Within r2SCAN+D3(BJ)-ATM, the (100) face of Ba5Se4Te [Immm] (7.0 Å film) is found to have a theoretical direct gap Eg,dir of 1.393 eV. CuAuAg3 [C2/c] was studied in r2SCAN, where its average distance from Au to its 12 nearest neighbors equals 2.844 Å and its average distance from Cu to its 12 nearest neighbors equals 2.838 Å. The (110) face of ScAu2Zn [Fm-3m] (9.2 Å film) was studied in r2SCAN, where its specific surface energy equals 1.1 J/m^2. The (11-20) face of CaAlSiH [P3m1] (10.3 Å film) was studied in r2SCAN, where its EA equals 3.7 eV. A Sc atom occupying a Zr lattice site (site 1 of 2) in Ti2Zr2MoC5 [R3m] (1 in 8) was studied in HSE06, where its average DOS within approximately ±0.4 eV of the Fermi level equals 0.161 states/eV per atom. CrAl5 [C2/c] was studied in r2SCAN, where its average DOS within approximately ±0.4 eV of the Fermi level equals 0.350 states/eV per atom. Within SevenNet-l3i5 (machine-learned potential), HfTiN [C2/m] is found to have a compression modulus of 165 GPa. A Co atom occupying an Al lattice site (next to 9 Al and 3 Mo) in MoAl5 [C2/c] (1 in 30) was studied in PBEsol, where its ΔE_sub equals 0.2 eV. Within r2SCAN+D3(BJ), the (001) surface of Ga4SiO8 [C2/m] (7.5 Å film) (remark: doubtful: it includes the strain energy of another functional's geometry) is found to have a specific surface energy of 1.7 J/m^2. Cd2MnSbO6 [C2/m] was studied in AM05 (remark: not the ground state), where its maximum local spin moment equals 3.606 μB. BaCuSi [P4/nmm] was studied in rMS-RPBEl, where its average DOS within approximately ±0.4 eV of the Fermi level equals 0.525 states/eV per atom. Within rev-vdW-DF2, the (001) face of Rb2SrSnTe4 [I-42m] (11.9 Å film) is found to have an ionization potential (IP) of 5.0 eV.